r2SCAN-D4//ωB97X-D3(BJ) run on gas-phase oxidative addition Rh(C2H4)(acac) + SiH2Cl2 → RhH(SiHCl2)(C2H4)(acac), acac: acetylacetonate (remark: the same calculation in ωB97M-V missed its lab check on transition metals' reaction enthalpies; the bond is only partly broken in the product) finished: reaction enthalpy at 298 K = -200.1 kJ/mol
CCSD(T)//ωB97X-D3(BJ) run on gas-phase ligand-exchange reaction AlCl3 + BH3 → AlHCl2 + BH2Cl (remark: not checked against measurements) finished: reaction enthalpy at 298 K = 49.0 kJ/mol
PBE0-D3(BJ) run on gas-phase reaction ZnMe(OtBu) → ZnMe(OH) + Me2C=CH2 (remark: not checked against measurements) finished: reaction enthalpy at 298 K = 61.2 kJ/mol, reaction entropy at 298 K and 1 bar = 174 J/(mol K)
PBE0-D3(BJ) run on gas-phase reaction GeBr4 + NH3 → GeBr3(NH2) + HBr (remark: not checked against measurements) finished: reaction enthalpy at 298 K = 53.0 kJ/mol, reaction entropy at 298 K and 1 bar = 22 J/(mol K)
rev-vdW-DF2//PBE0-D3(BJ) run on gas-phase reaction MoOCl2 → MoOCl + Cl finished: reaction enthalpy at 298 K = 441.8 kJ/mol
r2SCAN-D4//PBE0-D3(BJ) run on gas-phase reaction Se(NiPr2)2 → Se(NHiPr)(NiPr2) + propene (remark: not checked against measurements) finished: reaction enthalpy at 298 K = 57.7 kJ/mol
r2SCAN-D4//ωB97X-D3(BJ) run on vapor-phase conversion of TiCl4 and CH3 into TiCl3 and CH3Cl by an abstraction mechanism (remark: the same calculation in ωB97M-V missed its lab check on transition metals' reaction enthalpies) finished: reaction enthalpy at 298 K = 64.8 kJ/mol
ωB97M-V//ωB97X-D3(BJ) run on vapor-phase conversion of AlH(CH3)2 and OH into Al(CH3)2 and H2O by an abstraction mechanism finished: reaction enthalpy at 298 K = -126.2 kJ/mol, Gibbs energy of reaction at 100 °C and 1 bar = -125.9 kJ/mol, Gibbs energy of reaction at 200 °C and 1 bar = -125.7 kJ/mol, Gibbs energy of reaction at 300 °C and 1 bar = -125.5 kJ/mol, Gibbs energy of reaction at 400 °C and 1 bar = -125.1 kJ/mol
CCSD(T)//PBE0-D3(BJ) run on gas-phase reaction Ba(NEt2)2 → Ba(NHEt)(NEt2) + C2H4 (remark: not checked against measurements) finished: reaction enthalpy at 298 K = 77.4 kJ/mol
ωB97M-V//ωB97X-D3(BJ) (ωB97X-V for some structures) run on gas-phase reaction RuO4 + SiH3NHSiH3 → RuO3(N(SiH3)2)(OH), second reactant: a molecular model of an imide bridge; surface modeled: silicon nitride (remark: not checked against measurements; a species has a lower, rearranged form) finished: reaction enthalpy at 298 K = 111.2 kJ/mol, Gibbs energy of reaction at 100 °C and 1 bar = 173.2 kJ/mol, Gibbs energy of reaction at 200 °C and 1 bar = 189.4 kJ/mol, Gibbs energy of reaction at 300 °C and 1 bar = 205.2 kJ/mol, Gibbs energy of reaction at 400 °C and 1 bar = 220.7 kJ/mol
PBE0-D3(BJ) run on gas-phase reaction SiH3(NSi2H6) → SiH2 + disilazane, NSi2H6: disilylamido (remark: not checked against measurements) finished: reaction enthalpy at 298 K = 292.1 kJ/mol, reaction entropy at 298 K and 1 bar = 162 J/(mol K)
r2SCAN-D4//PBE0-D3(BJ) run on gas-phase reaction AlH2(NEt2) → AlH2(NHEt) + C2H4 (remark: not checked against measurements) finished: reaction enthalpy at 298 K = 75.3 kJ/mol
CCSD(T)//PBE0-D3(BJ) run on gas-phase reaction MoO2Br → MoO2 + Br (remark: not checked against measurements; a large T1 diagnostic) finished: reaction enthalpy at 298 K = 384.4 kJ/mol
ωB97M(2)//PBE0-D3(BJ) run on gas-phase reaction Hdmap → CH3N(CH2)CH3 + CH3CHOH, Hdmap: 1-dimethylamino-2-propanol (remark: not checked against measurements) finished: reaction enthalpy at 298 K = 338.2 kJ/mol
PBE0-D3(BJ) run on the gas-phase reaction SiH3OCH(CH2N(CH3)2)(CH3) → SiH3OCH(CH2NCH3)(CH3) + CH3 (remark: not checked against measurements) finished: reaction enthalpy at 298 K = 318.6 kJ/mol, reaction entropy at 298 K and 1 bar = 191 J/(mol K)
PBE0-D3(BJ)//ωB97X-D3(BJ) run on gas-phase reaction Si(CH3)3(NHSi(CH3)3) + SiCl(OSiH3)3 → SiCl(CH3)3 + Si(CH3)3(NHSi(OSiH3)3), second reactant: a molecular model of a chloride; surface modeled: silica (remark: not checked against measurements) finished: reaction enthalpy at 298 K = -35.2 kJ/mol